Computed values

We ran LDA on polar orthorhombic (Pca21) ZrO2 with Al on 6.25% of the cation sites and compensating vacancies on 1.56% of the O sites (in-plane cell vectors of the polar phase's (111) plane scaled by +2% biaxial strain, own orientation of lowest energy, one special quasi-random Zr30Al2O63 cell) (remark: not checked against measurements; the polar phase is strongly distorted; the best-oriented polar phase is strongly distorted) and found that its energy relative to the polar Pca21 film is 0.0 meV per formula unit.

When orthorhombic antipolar ZrO2 (space group No. 61, Pbca) containing barium on 3.12% of its cation sites and charge-balancing oxygen vacancies on 1.56% of its O sites (in-plane cell vectors of the polar phase's (001) plane scaled by +3% biaxial strain, own orientation of lowest energy, one special quasi-random Zr31BaO63 cell) is calculated with HSE06 on r2SCAN+rVV10 geometries (remark: not checked against measurements), the energy relative to the polar Pca21 film is -19.3 meV per formula unit.

We ran r2SCAN on tetragonal P42/nmc ZrO2 with Sc substituting 6.25% of the cation sites and charge-compensating vacancies on 1.56% of the O sites (in-plane cell vectors of the polar phase's (111) plane scaled by +1% biaxial strain, own orientation of lowest energy, one special quasi-random Zr30Sc2O63 cell) (remark: the same calculation in r2SCAN+rVV10 missed its lab check) and found that its energy relative to the polar Pca21 film is 15.7 meV per formula unit.

We ran r2SCAN+rVV10 on antipolar o-Hf0.5Zr0.5O2 (Pbca) with Ce substituted at 6.25% of the cation sites (in-plane cell vectors of the polar phase's (001) plane scaled by -2% biaxial strain, own orientation of lowest energy, one special quasi-random Hf15Zr15Ce2O64 cell) (remark: not checked against measurements) and found that its energy relative to the polar Pca21 film is -42.2 meV per formula unit.